First-principles data

* Ag at the Σ9 (221)[1-10] symmetric tilt grain boundary in fcc Rh, substituting for Rh, 4.62 solute atoms per nm²: DFT-r2SCAN nearest-neighbor Ag-Ag distance (shortest) 2.69 Å, closest Ag-Rh approach 2.75 Å, Bader charge of the Ag solute 0.07 e, change in grain boundary normal expansion with respect to the clean boundary 0.14 Å